First-principles data

Calculations on the Pb_Al defect in rhombohedral LaYAl2O6 [R32] (1-in-8 replacement) with PBEsol (remark: doubtful) yield a substitution energy E_sub of 8.6 eV.
With PBEsol, we obtain for a neutral W vacancy in WN [P63/mmc] (36-atom cell) an average displacement of first-nearest-neighbor atoms away from the defect site of -0.011 Å and a max. displacement of host atoms of 0.180 Å.
Calculations on a neutral S vacancy (site 3 of 4) in WMoS4 [P-3m1] (36-atom cell) with rVV10 yield an average displacement of first-nearest-neighbor atoms away from the defect site of -0.009 Å and a max. displacement of host atoms of 0.084 Å.
Calculations on the tetragonal LiAlO2 (001) surface [P41212] (d_slab = 9.4 Å) with PET-OMAD-S (machine-learned potential) yield an E_surf of 1.7 J/m2.